DFT results

lithium yttrium palladium germanide (LiYPdGe) in F-43m
functional: WC
directionally averaged hole effective mass (harmonic mean): 0.242 mₑ

Mg2Hg4Se3S3 in P1
functional: DFT (r2SCAN)
directionally averaged hole effective mass (harmonic mean): 0.301 mₑ

KAuCdS2 in P2/c
functional: LMBJ
directionally averaged hole effective mass (harmonic mean): 1.248 mₑ

mercury hafnium oxide (HgHfO3) in R-3c
functional: DFT (r2SCAN)
directionally averaged hole effective mass (harmonic mean): 3.449 mₑ
Γ-point frequency of the computational cell's topmost phonon branch: 763.5 1/cm

barium cadmium fluoride (BaCdF4) in Cmc21
functional: DFT-PBEsol
directionally averaged hole effective mass (harmonic mean): 2.155 mₑ
modulus of rigidity (Hill average): 17.66 GPa
VRH-averaged elastic modulus E: 47.22 GPa
Poisson's ratio (Hill): 0.337
longitudinal wave velocity of the polycrystalline aggregate: 3.678 km/s

SrAsPN4 in Cc
functional: DFT-PBEsol
directionally averaged hole effective mass (harmonic mean): 2.193 mₑ
modulus of rigidity (Hill average): 59.10 GPa
VRH-averaged elastic modulus E: 147.8 GPa
Poisson's ratio (Hill): 0.251
longitudinal wave velocity of the polycrystalline aggregate: 6.300 km/s

potassium lithium bismuth antimonide (K2Li4BiSb) in Pmm2
functional: PBEsol+D3(BJ)
remark: doubtful: it relaxed to a cell whose proportions differ from the given one's by over 8%
directionally averaged hole effective mass (harmonic mean): 0.264 mₑ

NaMg3ZnPAs2 in Pmm2
functional: LAK
remark: doubtful
directionally averaged hole effective mass (harmonic mean): 0.419 mₑ

Rb2LiIrI5Br in Cm
functional: DFT (r2SCAN)
remark: doubtful
directionally averaged hole effective mass (harmonic mean): 1.948 mₑ

Ba3Sc2ZrS5O4 in P1
functional: DFT (LDA)
directionally averaged hole effective mass (harmonic mean): 0.829 mₑ

Li2BaGeSe2S2 in Fmm2
functional: AM05
directionally averaged hole effective mass (harmonic mean): 0.842 mₑ

cadmium mercury zinc telluride (CdHgZn2Te4) in P-42m
functional: DFT-PBEsol
directionally averaged hole effective mass (harmonic mean): 0.093 mₑ
modulus of rigidity (Hill average): 18.18 GPa
VRH-averaged elastic modulus E: 48.15 GPa
stiffness matrix element C11: 60.45 GPa
stiffness matrix element C12: 37.70 GPa
stiffness matrix element C13: 38.35 GPa

Zn2SnSe2S2 in C2
functional: PBEsol+U
directionally averaged hole effective mass (harmonic mean): 0.382 mₑ

CsAgH2I4 in I422
functional: DFT (LDA)
directionally averaged hole effective mass (harmonic mean): 0.379 mₑ

cesium sodium zinc antimonide (CsNaZn2Sb2) in P-3m1
functional: LAK
directionally averaged hole effective mass (harmonic mean): 0.152 mₑ

BiSbTe5 in Cm
functional: rVV10
remark: doubtful: the gap is so narrow that the bands may be inverted
directionally averaged hole effective mass (harmonic mean): 0.272 mₑ

Al4P2AsSb in P-42m
functional: DFT-PBEsol
directionally averaged hole effective mass (harmonic mean): 0.253 mₑ
modulus of rigidity (Hill average): 38.64 GPa
VRH-averaged elastic modulus E: 98.49 GPa
stiffness matrix element C11: 108.3 GPa
stiffness matrix element C12: 55.35 GPa

In5P2As2Sb in I-4m2
functional: TASK
directionally averaged hole effective mass (harmonic mean): 0.125 mₑ

Cs2TeCl4I2 in I4/m
functional: DFT (r2SCAN)
directionally averaged hole effective mass (harmonic mean): 2.013 mₑ

MgCd4Te3S2 in Cm
functional: DFT (LDA)
directionally averaged hole effective mass (harmonic mean): 0.202 mₑ

aluminum indium oxide (AlIn3O6) in R3
functional: hybrid DFT (HSE06)
remark: doubtful
directionally averaged hole effective mass (harmonic mean): 1.550 mₑ

sodium potassium selenide (NaKSe) in R-3m
functional: DFT (r2SCAN)
remark: doubtful
directionally averaged hole effective mass (harmonic mean): 2.253 mₑ

HfSn3S4Se4 in P3m1
functional: DFT (r2SCAN)
remark: doubtful
directionally averaged hole effective mass (harmonic mean): 0.568 mₑ

YSbO3 in R3m
functional: vdW-DF-C09
directionally averaged hole effective mass (harmonic mean): 2.071 mₑ